{"compound": "beta-Ga2O3", "system": "Be–H complex (Be_Ga–H_i), lowest-energy configuration for each charge state", "method": "hybrid DFT (HSE06)", "remark": "the supercell may bias an open shell's anisotropy; not checked against measurements", "change in formation energy at a hydrostatic volume change of -1.5% (charge +1, Fermi level at the valence band top) [meV]": -73, "change in formation energy at a hydrostatic volume change of +1.5% (charge +1, Fermi level at the valence band top) [meV]": 67, "change in formation energy at -2% biaxial strain in the (001) plane (charge +1, Fermi level at the valence band top) [meV]": -37, "change in formation energy at +2% biaxial strain in the (001) plane (charge +1, Fermi level at the valence band top) [meV]": 110, "change in formation energy at -1% strain under uniaxial stress along [100] (charge +1, Fermi level at the valence band top) [meV]": 41, "change in formation energy at +1% strain under uniaxial stress along [100] (charge +1, Fermi level at the valence band top) [meV]": -41}
{"compound": "GaP", "system": "Te–Zn complex (Te_P–Zn_Ga), lowest-energy configuration for each charge state", "method": "hybrid DFT (HSE06)", "remark": "not checked against measurements", "change in formation energy at a hydrostatic volume change of -1.5% (charge 0) [meV]": 120, "change in formation energy at a hydrostatic volume change of +1.5% (charge 0) [meV]": -117, "change in formation energy at -2% biaxial strain in the (001) plane in the most favourable orientation (charge 0) [meV]": 178, "change in formation energy at +2% biaxial strain in the (001) plane in the most favourable orientation (charge 0) [meV]": -183, "change in formation energy at -1% strain under uniaxial stress along [110] in the most favourable orientation (charge 0) [meV]": 41, "change in formation energy at +1% strain under uniaxial stress along [110] in the most favourable orientation (charge 0) [meV]": -47}
{"compound": "diamond cubic Si", "space_group": "Fd-3m", "system": "In on Si's site next to interstitial Cr, in its lowest form at each charge", "method": "hybrid DFT (HSE06)", "change in formation energy at a hydrostatic volume change of -1.5% (charge 0) [meV]": 177, "change in formation energy at a hydrostatic volume change of +1.5% (charge 0) [meV]": -173, "change in formation energy at -2% biaxial strain in the (001) plane in the most favourable orientation (charge 0) [meV]": 288, "change in formation energy at +2% biaxial strain in the (001) plane in the most favourable orientation (charge 0) [meV]": -297, "change in formation energy at -1% strain under uniaxial stress along [110] in the most favourable orientation (charge 0) [meV]": 57, "change in formation energy at +1% strain under uniaxial stress along [110] in the most favourable orientation (charge 0) [meV]": -79}
{"compound": "cubic ZnS", "system": "Ag–vacancy complex (Ag_Zn–V_S), lowest-energy configuration for each charge state", "method": "hybrid DFT (HSE06)", "remark": "not checked against measurements", "change in formation energy at a hydrostatic volume change of -1.5% (charge +1, Fermi level at the valence band top) [meV]": 152, "change in formation energy at a hydrostatic volume change of +1.5% (charge +1, Fermi level at the valence band top) [meV]": -155, "change in formation energy at -2% biaxial strain in the (001) plane in the most favourable orientation (charge +1, Fermi level at the valence band top) [meV]": 197, "change in formation energy at +2% biaxial strain in the (001) plane in the most favourable orientation (charge +1, Fermi level at the valence band top) [meV]": -98, "change in formation energy at -1% strain under uniaxial stress along [110] in the most favourable orientation (charge +1, Fermi level at the valence band top) [meV]": 66, "change in formation energy at +1% strain under uniaxial stress along [110] in the most favourable orientation (charge +1, Fermi level at the valence band top) [meV]": -36}
{"compound": "argutite (GeO2)", "system": "As–As complex (As_Ge–As_Ge), lowest-energy configuration for each charge state", "method": "hybrid DFT (HSE06)", "remark": "the pair may not be bound; not checked against measurements", "change in formation energy at a hydrostatic volume change of -1.5% (charge +2, Fermi level at the valence band top) [meV]": -17, "change in formation energy at a hydrostatic volume change of +1.5% (charge +2, Fermi level at the valence band top) [meV]": 8, "change in formation energy at -2% biaxial strain in the (001) plane (charge +2, Fermi level at the valence band top) [meV]": -19, "change in formation energy at +2% biaxial strain in the (001) plane (charge +2, Fermi level at the valence band top) [meV]": -111, "change in formation energy at -1% strain under uniaxial stress along [100] (charge +2, Fermi level at the valence band top) [meV]": -9, "change in formation energy at +1% strain under uniaxial stress along [100] (charge +2, Fermi level at the valence band top) [meV]": -20}
{"compound": "bixbyite In2O3", "space_group": "Ia-3", "system": "Mg on In's site next to Mo on In's site, in its lowest form at each charge", "method": "hybrid DFT (HSE06)", "remark": "the supercell may bias an open shell's anisotropy; not checked against measurements", "change in formation energy at a hydrostatic volume change of -1.5% (charge +1, Fermi level at the valence band top) [meV]": -131, "change in formation energy at a hydrostatic volume change of +1.5% (charge +1, Fermi level at the valence band top) [meV]": 119, "change in formation energy at -2% biaxial strain in the (001) plane in the most favourable orientation (charge +1, Fermi level at the valence band top) [meV]": -193, "change in formation energy at +2% biaxial strain in the (001) plane in the most favourable orientation (charge +1, Fermi level at the valence band top) [meV]": 127, "change in formation energy at -1% strain under uniaxial stress along [110] in the most favourable orientation (charge +1, Fermi level at the valence band top) [meV]": -35, "change in formation energy at +1% strain under uniaxial stress along [110] in the most favourable orientation (charge +1, Fermi level at the valence band top) [meV]": 8}
{"compound": "HfZrO4", "space_group": "#7", "system": "Mg–vacancy complex (Mg_Hf–V_O), atomically ordered alloy, global-minimum geometry for each charge state q", "method": "hybrid DFT (HSE06)", "remark": "not checked against measurements", "change in formation energy at a hydrostatic volume change of -1.5% (charge -2, Fermi level at the valence band top) [meV]": -20, "change in formation energy at a hydrostatic volume change of +1.5% (charge -2, Fermi level at the valence band top) [meV]": 18, "change in formation energy at -2% biaxial strain in the (001) plane (charge -2, Fermi level at the valence band top) [meV]": -93, "change in formation energy at +2% biaxial strain in the (001) plane (charge -2, Fermi level at the valence band top) [meV]": 7, "change in formation energy at -1% strain under uniaxial stress along [100] (charge -2, Fermi level at the valence band top) [meV]": -53, "change in formation energy at +1% strain under uniaxial stress along [100] (charge -2, Fermi level at the valence band top) [meV]": 43}
{"compound": "HfO2", "space_group": "Pca21", "system": "La on Hf's site next to a vacancy of O, in its lowest form at each charge", "method": "hybrid DFT (HSE06)", "remark": "not checked against measurements", "change in formation energy at a hydrostatic volume change of -1.5% (charge -1, Fermi level at the valence band top) [meV]": 207, "change in formation energy at a hydrostatic volume change of +1.5% (charge -1, Fermi level at the valence band top) [meV]": -204, "change in formation energy at -2% biaxial strain in the (001) plane (charge -1, Fermi level at the valence band top) [meV]": 329, "change in formation energy at +2% biaxial strain in the (001) plane (charge -1, Fermi level at the valence band top) [meV]": -358, "change in formation energy at -1% strain under uniaxial stress along [100] (charge -1, Fermi level at the valence band top) [meV]": 31, "change in formation energy at +1% strain under uniaxial stress along [100] (charge -1, Fermi level at the valence band top) [meV]": -34}
{"compound": "AlN", "system": "B–Y complex (B_Al–Y_Al), lowest-energy configuration for each charge state", "method": "hybrid DFT (HSE06)", "remark": "not checked against measurements", "change in formation energy at a hydrostatic volume change of -1.5% (charge +1, Fermi level at the valence band top) [meV]": 164, "change in formation energy at a hydrostatic volume change of +1.5% (charge +1, Fermi level at the valence band top) [meV]": -162, "change in formation energy at -2% biaxial strain in the (001) plane (charge +1, Fermi level at the valence band top) [meV]": 248, "change in formation energy at +2% biaxial strain in the (001) plane (charge +1, Fermi level at the valence band top) [meV]": -318, "change in formation energy at -1% strain under uniaxial stress along [100] in the most favourable orientation (charge +1, Fermi level at the valence band top) [meV]": -42, "change in formation energy at +1% strain under uniaxial stress along [100] in the most favourable orientation (charge +1, Fermi level at the valence band top) [meV]": -97}
{"compound": "MgO", "system": "B–Sc complex (B_Mg–Sc_Mg), lowest-energy configuration for each charge state", "method": "hybrid DFT (HSE06)", "remark": "not checked against measurements", "change in formation energy at a hydrostatic volume change of -1.5% (charge +2, Fermi level at the valence band top) [meV]": 123, "change in formation energy at a hydrostatic volume change of +1.5% (charge +2, Fermi level at the valence band top) [meV]": -125, "change in formation energy at -2% biaxial strain in the (001) plane in the most favourable orientation (charge +2, Fermi level at the valence band top) [meV]": 289, "change in formation energy at +2% biaxial strain in the (001) plane in the most favourable orientation (charge +2, Fermi level at the valence band top) [meV]": -195, "change in formation energy at -1% strain under uniaxial stress along [110] in the most favourable orientation (charge +2, Fermi level at the valence band top) [meV]": 94, "change in formation energy at +1% strain under uniaxial stress along [110] in the most favourable orientation (charge +2, Fermi level at the valence band top) [meV]": 11}
{"compound": "hexagonal La2O3", "system": "Hf–O complex (Hf_La–O_i), lowest-energy configuration for each charge state", "method": "hybrid DFT (HSE06)", "remark": "not checked against measurements", "change in formation energy at a hydrostatic volume change of -1.5% (charge +1, Fermi level at the valence band top) [meV]": 38, "change in formation energy at a hydrostatic volume change of +1.5% (charge +1, Fermi level at the valence band top) [meV]": -42, "change in formation energy at -2% biaxial strain in the (001) plane (charge +1, Fermi level at the valence band top) [meV]": -82, "change in formation energy at +2% biaxial strain in the (001) plane (charge +1, Fermi level at the valence band top) [meV]": 113, "change in formation energy at -1% strain under uniaxial stress along [100] in the most favourable orientation (charge +1, Fermi level at the valence band top) [meV]": -41, "change in formation energy at +1% strain under uniaxial stress along [100] in the most favourable orientation (charge +1, Fermi level at the valence band top) [meV]": -24}
{"compound": "zinc-blende AlAs", "space_group": "F-43m", "system": "Mn on Al's site, in its lowest form at each charge", "method": "hybrid DFT (HSE06)", "remark": "not checked against measurements", "change in formation energy at a hydrostatic volume change of -1.5% (charge +1, Fermi level at the valence band top) [meV]": 27, "change in formation energy at a hydrostatic volume change of +1.5% (charge +1, Fermi level at the valence band top) [meV]": -27, "change in formation energy at -2% biaxial strain in the (001) plane in the most favourable orientation (charge +1, Fermi level at the valence band top) [meV]": -60, "change in formation energy at +1% strain under uniaxial stress along [110] in the most favourable orientation (charge +1, Fermi level at the valence band top) [meV]": -26}
{"compound": "4H-SiC", "space_group": "P63mc", "system": "Ga on Si's site next to P on Si's site, in its lowest form at each charge", "method": "hybrid DFT (HSE06)", "remark": "not checked against measurements", "change in formation energy at a hydrostatic volume change of -1.5% (charge 0) [meV]": 35, "change in formation energy at a hydrostatic volume change of +1.5% (charge 0) [meV]": -34, "change in formation energy at -2% biaxial strain in the (001) plane (charge 0) [meV]": 80, "change in formation energy at +2% biaxial strain in the (001) plane (charge 0) [meV]": -85, "change in formation energy at -1% strain under uniaxial stress along [100] in the most favourable orientation (charge 0) [meV]": 15, "change in formation energy at +1% strain under uniaxial stress along [100] in the most favourable orientation (charge 0) [meV]": -19}
{"compound": "zinc-blende GaAs", "space_group": "F-43m", "system": "interstitial Ni, in its lowest form at each charge", "method": "hybrid DFT (HSE06)", "change in formation energy at a hydrostatic volume change of -1.5% (charge 0) [meV]": 47, "change in formation energy at a hydrostatic volume change of +1.5% (charge 0) [meV]": -44, "change in formation energy at -2% biaxial strain in the (001) plane in the most favourable orientation (charge 0) [meV]": 72, "change in formation energy at +2% biaxial strain in the (001) plane in the most favourable orientation (charge 0) [meV]": -68, "change in formation energy at -1% strain under uniaxial stress along [110] in the most favourable orientation (charge 0) [meV]": 9, "change in formation energy at +1% strain under uniaxial stress along [110] in the most favourable orientation (charge 0) [meV]": -27}